Crystal, Symmetry, Theory, Result
Y2PdSe, "Cmcm, #63", r²SCAN, second-order elastic constant C44 42.0 GPa; second-order elastic constant C55 63.0 GPa; second-order elastic constant C66 26.6 GPa
MgPtAuZn, "F-43m, #216", r²SCAN, ε_2^inter(0.5 eV) 54; ε_2^inter(0.75 eV) 35; ε_2^inter(1 eV) 21; ε_2^inter(1.25 eV) 8.6; ε_2^inter(1.5 eV) 4.9; ε_2^inter(2 eV) 6.2
CeV2O5, "Cmcm, #63", HSE06, calculated E_g (direct) 0.72 eV
ZrAuAl2, "Cmcm, #63", r²SCAN, shortest Au–Al bond length 2.59 Å; shortest Zr–Au bond length 2.96 Å
BaSr2Ca10, "Fmmm, #69", r²SCAN, incompressibility 14 GPa
C14H16N2, P21/c, r2SCAN+rVV10, shortest H–N bond length 1.01 Å; shortest C–H bond length 1.08 Å; shortest C–N bond length 1.36 Å
Tl3Bi2InS6, C2/m, r2SCAN+rVV10, m_e* at 10° from [101] 0.19 mₑ; electron effective mass along b 0.27 mₑ; m_e* at 16° from [10−1] 0.29 mₑ
In2WO6, "P42/mnm, #136", r²SCAN, O 2p orbital occupancy per atom 4.9; occupied O 2p band centre relative to the VBM -2.47 eV
BaCa2Ag4, "Immm, #71", r²SCAN, Ba 5p orbital occupancy per atom 6.0; barycentre of the filled part of the Ba 5p band referenced to the Fermi energy -14.10 eV; Ag 4d orbital occupancy per atom 9.9; barycentre of the filled part of the Ag 4d band referenced to the Fermi energy -5.00 eV
Sr3YbRhO6, R-3c, r²SCAN, calculated density 6.82 g/cm^3
YScCo2Ge2, "P-3m1, #164", r²SCAN, mean Co spin moment together with the spin it induces in its surroundings 1.06 μB
Ti5FeSb2, I4/mcm, r²SCAN, incompressibility 123 GPa
AgBiSnS4, "Imma, #74", r2SCAN+rVV10 shifted to the HSE06 gap, refractive index for 589 nm light polarised parallel to the a-axis 3.25; refractive index for 589 nm light polarised parallel to the b-axis 3.34; refractive index along the c axis at 589 nm 3.39
Na2TlNpBr6, "R3, #146", r2SCAN+rVV10, valence-band separation E_v1 − E_v2 within the VBM spin channel 0.09 eV; energy spacing ΔE between the α- and β-spin valence-band tops 1.38 eV
C20H30Cl2O2P2Pt, P-1, r2SCAN+rVV10, E_hull 99 meV/atom; E_coh per atom 4.56 eV/atom; calculated density 1.94 g/cm^3; formation energy with SOC -0.247 eV/atom
La8SiBi3Te4, "R-3m, #166", r2SCAN+rVV10, N(E_F) with SOC 0.45 per eV per atom